Relaxed structures from a DFT study of a free-standing (111) film of 2 cation layers cut from monoclinic (P21/c) ZrO2; with 4 × (O replaced by 2 F) on each face per 49 Å² cell

They can include metastable forms, forms that only their symmetry keeps from distorting, and reference structures, such as a clean host or a free molecule. Many lattices were held, and may come from another functional. Learned potentials proposed many of the starting structures, and made any amorphous part.

A film (16 F, 8 O and 8 Zr atoms), relaxed in r2SCAN+rVV10:
32
Lattice="7.3283 0 0 -3.1496 6.743 0 0 0 22.1" pbc="T T F"
F 0.836 1.614 7.002
F 2.512 3.446 8.45
F -0.144 3.707 8.734
Zr 1.099 2.006 8.819
F 4.301 5.338 9.048
F 2.02 0.377 9.408
F 1.351 5.847 9.393
F 4.077 2.031 9.55
F 6.702 1.229 9.642
Zr 3.568 4.048 10.276
Zr -0.079 4.755 10.586
O 1.443 3.242 10.734
Zr 4.958 0.652 10.757
O -1.776 3.817 10.845
O 2.893 5.659 11.466
O 0.203 6.592 11.638
O 3.615 2.913 12.145
F 1.114 0.956 12.391
O 5.861 1.311 12.389
O 0.121 4.31 12.61
Zr 1.697 2.937 12.88
O -2.24 5.248 13.004
Zr 5.556 3.256 13.147
Zr 3.401 6.352 13.375
Zr -0.612 6.346 13.658
F 2.574 4.482 13.985
F 0.007 2.47 14.135
F 1.461 6.642 14.143
F 2.589 1.587 14.253
F 0.565 0.066 14.813
F 4.759 2.989 14.841
F -0.484 5.099 15.098
